Ag_Mg in tetragonal CaGa2Mg (P4/mmm) (1/8 substitution) was studied in HSE06 hybrid DFT, where its energy of substitution equals 0.43 eV.
Within HSE06+D3(BJ), triclinic SSe2 (P1) is found to have a calculated width of the largest electronic gap close to EF of 2.092 eV and a calculated energy of the lowest unoccupied state relative to the highest occupied state of 2.092 eV.
Within PET-MAD-S 1.6 (machine-learned potential), La4Y4Sc (I4/mmm) is found to have a volume per atom of 34.1 Å³/atom.
Within DFT (PBEsol), Mg4SnSe2STe2 (Pm) is found to have a directionally averaged hole effective mass (harmonic mean) of 0.568 m_0, an optical transition energy (median) of 3.810 eV and an enthalpy of mixing ΔH_mix from the R3m end members Mg4SnS3Te2 and Mg4SnSe3Te2 of 4.031 meV per atom.
S_N (site 1 of 2) in tetragonal Ge4N3Sc10 (I4/mmm) (1/6 substitution) was studied in SevenNet-l3i5 (machine-learned potential), where its energy of substitution equals 1.96 eV.
Zn_Te^{0} in trigonal Cd3S3TeZn (P3m1) (supercell of 32 atoms) was studied in mBEEF (remark: doubtful), where its calculated width of the largest electronic gap close to EF equals 0.382 eV.
Within r2SCAN meta-GGA, Li_Ta^{0} in cubic AlCoLiTa (F-43m) (supercell of 32 atoms) is found to have a mean radial displacement of the defect's first coordination shell (positive outward) of -0.048 angstrom and a maximum change in position of a host atom of 0.194 angstrom.
V_Se^{0} (site 3 of 3) in triclinic Cl6ISe6W (P-1) (supercell of 28 atoms) was studied in rMS-RPBEl, where its D(E) averaged from about 0.4 eV below to about 0.4 eV above EF equals 0.589 states/eV per atom.
Pb substituting for Ca (site 1 of 3) in Ca5Y3S8 (R-3m) (1 in 10) was studied in r2SCAN meta-GGA, where its D(E) averaged from about 0.4 eV below to about 0.4 eV above EF equals 0.273 states/eV per atom.
hexagonal FeNi2 (P-62m) was studied in AM05, where its D(E) averaged from about 0.4 eV below to about 0.4 eV above EF equals 1.004 states/eV per atom, its spin polarisation in the vicinity of the Fermi level equals -42.61 % and its largest local magnetic moment (spin contribution) equals 2.635 μB.
V_Ni^{0} (4-fold site) in monoclinic nickel metasilicate (C2/c) (supercell of 40 atoms) was studied in SOGGA11, where its calculated energy of the lowest unoccupied state relative to the highest occupied state equals 0.040 eV.
As measured, La2MnNiO6 (double perovskite) has an ordered moment of 3 μB (ceramic, for Mn, neutron diffraction). monoclinic La2MnNiO6 was studied in PBEsol+U, where its largest local magnetic moment (spin contribution) equals 2.937 μB.
tetragonal Ba3IrO7 (P4/mbm) was studied in DFT (PBEsol), where its D(E) averaged from about 0.4 eV below to about 0.4 eV above EF equals 0.676 states/eV per atom, its spin polarisation in the vicinity of the Fermi level equals 19.81 %, its VRH shear modulus G equals 31.29 GPa, its Young's modulus (Voigt–Reuss–Hill average) equals 83.54 GPa, its elastic stiffness constant C11 equals 93.66 GPa and its elastic stiffness constant C12 equals 77.30 GPa.
a tetragonal CrPt5(110) slab (P4/mmm) (film thickness 5.7 Å) was studied in DFT (PBEsol) (remark: doubtful), where its mean distance to the closest neighbouring atom equals 2.652 angstrom, its film thickness (nucleus to nucleus) equals 3.814 angstrom and its separation of the closest pair of atoms equals 2.570 angstrom.
Within DFT (PBEsol), P substituting for S (next to 3 Cr and 1 Mg) in Mg2InCr3S8 (R-3m) (1 in 16) (remark: not the ground state) is found to have an energy of substitution of 2.08 eV.
Within rSCAN, a sheet of C2N2H5Cl (Cmc21) (3 layers) (remark: doubtful) is found to have an EA of 3.87 eV.